Task: estimate the r²SCAN+rVV10 result for the reaction SiH4(g) + H* → SiH3* + H2(g) (exchange with a surface group; the molecule's Si atom gives one of its own H atoms to the leaving group, and takes the surface's) at a surface N adatom on 2×2-reconstructed GaN(0001) surface with N adatoms and H coverage (1.05 nm² cell).
Answer: length of the new Si-N bond in the product 1.73 Å and length of the new Si-H bond in the product 1.49 Å

Task: estimate the r²SCAN+rVV10 result for the reaction N-SiH(NMe2)2* + NH3 → N-SiH(NH2)(NMe2)* + HNMe2 (co-reactant's ligand exchange; following N-H* + SiH(NMe2)3 → N-SiH(NMe2)2* + HNMe2; the grafted Si is bonded to one NH of the surface) on β-Si3N4(0001) with 6.0 NH2 and 6.0 NH per nm² (1.50 nm² cell).
Answer: length of the new Si-N bond in the product 1.71 Å

Q: What does r²SCAN+rVV10 give for the reaction O-SiH3* + NH3 → O-SiH2(NH2)* + H2 (co-reactant's ligand exchange; following O-H* + SiH3(NiPr2) → O-SiH3* + HNiPr2; the grafted Si is bonded to one O of the surface) on α-cristobalite SiO2(101) with 4.9 single silanols per nm² (1.63 nm² cell)?
A: The length of the new Si-N bond in the product is 1.73 Å and the length of the new H-O bond in the product is 0.99 Å.

Task: estimate the r²SCAN+rVV10 result for the reaction Si-H* + SiH3(NSi2H6) → Si-NSi2H6* + SiH4 (ligand's swap with surface hydrogen) on H-terminated Si(100)-(2×1) with one H per dimer atom (1.18 nm² cell).
Answer: length of the new Si-N bond in the product 1.75 Å